{"formula": "Au₅Zn₂", "sg": "#15", "xc": "DFT-PBEsol", "formation energy [eV atom⁻¹]": -0.15}
{"formula": "Y₂Sc₂AlN₅ (100) surface", "sg": "#12", "case": "14.1 Å film", "xc": "DFT (r2SCAN)", "electron affinity [eV]": 2.75}
{"formula": "HfZrPd₂Cu₂Al₂", "sg": "#115", "case": "Zn_Al (site 1 of 2), 1 in 8", "xc": "DFT (r2SCAN)", "ΔE_sub [eV]": 0.76}
{"formula": "manganese(II) pyrovanadate", "sg": "#2", "case": "neutral vanadium-on-Mn antisite defect, 66-atom cell", "xc": "DFT (r2SCAN)", "total spin moment per cell [μ_B]": 58, "largest atomic spin magnetic moment [μ_B]": 4.237}